First-principles data

With r2SCAN meta-GGA, we obtain for In5Ga2As2Sb5 (R3m) (at 1.5 GPa) a dilatation ΔV/V of -2.817 %.
Calculations on Te2Se (P6_3mc) with TASK yield a calculated bandgap energy of 0.98 eV.
With DFT-LDA, we obtain for In3Sn5 (Pmmm) an electronic DOS in a window of about ±0.2 eV centered on the Fermi energy of 0.459 states/eV per atom.
Calculations on La2MnCo3As4 (P-4m2) with SevenNet-0 (machine-learned potential) yield an isotropic shear modulus μ (Hill approximation) of 35.06 GPa, a Young's modulus (Voigt–Reuss–Hill average) of 94.47 GPa, an elastic tensor component C11 of 150.8 GPa, an elastic tensor component C12 of 88.39 GPa, an elastic tensor component C13 of 79.33 GPa and an elastic tensor component C33 of 133.9 GPa.
Calculations on Pd2Ni3Co3 (Pmmm) with EAM (force field) (remark: without LO-TO splitting) yield a maximum zone-center phonon frequency (no LO-TO splitting) of 279 1/cm.
Calculations on VMo3Se5Te3 (P3m1) with HSE06 hybrid DFT (remark: doubtful: it includes the strain energy of another functional's geometry) yield a heat of formation of -0.40 eV per atom.
With MACE-MPA-0 (machine-learned potential), we obtain for Ag3Rb2KO6 (C2/m) (C2/m order with 67% unlike pairs) a K0 of 39 GPa.
With DFT-LDA, we obtain for Ti4WCu3 (P4/mmm) (-4.5% biaxial strain in the (100) plane) an electronic DOS in a window of about ±0.2 eV centered on the Fermi energy of 1.417 states/eV per atom and a maximum site-projected spin moment of 0.000 Bohr magnetons.
Calculations on WTi4 (C2/m) with MACE-MPA-0 (machine-learned potential) yield a K0 of 145 GPa.
With AM05, we obtain for Ta5WCo4 (P4/mmm) (remark: doubtful) an electronic DOS in a window of about ±0.2 eV centered on the Fermi energy of 1.097 states/eV per atom.
Calculations on Co5Mo3 (P4/mmm) with MS-B86bl (remark: not the ground state) yield a DOS spin polarization near EF of -4.86 % and a maximum site-projected spin moment of 1.589 Bohr magnetons.
With HSE06 hybrid DFT, we obtain for PdMnP (Pmmn) (spins parallel) an electronic DOS in a window of about ±0.4 eV centered on the Fermi energy of 0.274 states/eV per atom, a DOS spin polarization near EF of 1.51 % and a maximum site-projected spin moment of 2.808 Bohr magnetons.